| Crystal | Case | Method | Remark | Result |
|---|---|---|---|---|
| In-Ga-Zn oxide (amorphous, 1:4:1 metal atomic ratio) | O atom (bonded to 2 In, 1 Ga and 1 Zn; 3.28 Å from the defect) at interstitial H (charge -1; as H on metal; nearest metals In at 1.7 Å, Ga at 2.6 Å, In at 2.7 Å, Ga at 2.8 Å and Zn at 2.8 Å) | HSE06 on r2SCAN geometries | such values missed their lab check; a learned potential made the glass; usually not the lowest form at this charge | ¹⁷O C_Q 2.27 MHz |
| amorphous ternary oxide containing gallium and zinc in a mole ratio of 5 to 1 | O atom (bonded to 3 Ga at 1.87 to 2.02 Å), pristine structure from quench run 8 | r2SCAN with semicore states | such values missed their lab check; a learned potential made the glass | ¹⁷O C_Q 6.42 MHz |
| amorphous ternary oxide containing gallium and zinc in a mole ratio of 1 to 5 | O atom (bonded to 1 Ga and 3 Zn; 3.11 Å from the defect) at an O vacancy holding one H (charge +1; as H on metal; the missing O was bonded to 1 Ga and 3 Zn; nearest metals Zn at 1.7 Å, Zn at 2.1 Å, Zn at 2.2 Å, Ga at 3.0 Å and Zn at 3.4 Å) | LAK on r2SCAN geometries | such values missed their lab check; a learned potential made the glass | ¹⁷O C_Q 2.04 MHz |
| In-Ga-Zn oxide (amorphous, 1:2:1 metal atomic ratio) | O atom (bonded to 2 Ga and 2 Zn at 1.88 to 2.14 Å), pristine structure from quench run 5 | r2SCAN with semicore states | such values missed their lab check; a learned potential made the glass; the sign means little, as η is near 1 | ¹⁷O C_Q 1.79 MHz |
| amorphous ternary oxide containing indium and zinc in a mole ratio of 1 to 5 | O atom (bonded to 1 In and 2 Zn; 2.75 Å from the defect) at an O vacancy holding one H (charge +1; as H on metal; the missing O was bonded to 2 In and 2 Zn; nearest metals Zn at 2.0 Å, In at 2.2 Å, Zn at 2.3 Å, In at 2.4 Å and In at 2.8 Å) | r²SCAN | such values missed their lab check; a learned potential made the glass | ¹⁷O C_Q 3.83 MHz; asymmetry η$_Q$ of the quadrupole coupling tensor 0.80 |
| amorphous In-Ga oxide (In:Ga = 3:1) | O atom (bonded to 2 In and 2 Ga at 1.98 to 2.24 Å), defect-free, quenched sample 7 | r2SCAN with semicore states | such values missed their lab check; a learned potential made the glass | ¹⁷O C_Q -2.62 MHz |
| amorphous ternary oxide containing indium and gallium in a mole ratio of 2 to 1 | O atom (bonded to 2 In and 2 Ga; 2.84 Å from the defect) at an O vacancy holding one H (charge -1; as H on metal; the missing O was bonded to 3 In and 1 Ga; nearest metals In at 1.9 Å, Ga at 2.1 Å, In at 2.1 Å, In at 2.6 Å and In at 3.3 Å) | HSE06 on r2SCAN geometries | such values missed their lab check; a learned potential made the glass; the structure isn't a minimum in HSE06; it may ionize in a larger cell; metals trap two of the electrons, and in HSE06 such forms are almost never as stable as charge +1 | ¹⁷O C_Q 2.38 MHz |
| amorphous ternary oxide containing indium and gallium in a mole ratio of 1 to 2 | O atom (bonded to 1 In and 2 Ga; 2.91 Å from the defect) at an O vacancy (charge 0; the missing O was bonded to 1 In and 3 Ga; nearest metals Ga at 1.6 Å, Ga at 1.7 Å, Ga at 2.3 Å, In at 2.7 Å and Ga at 3.2 Å) | r²SCAN | such values missed their lab check; a learned potential made the glass | ¹⁷O C_Q 5.75 MHz; asymmetry η$_Q$ of the quadrupole coupling tensor 0.53 |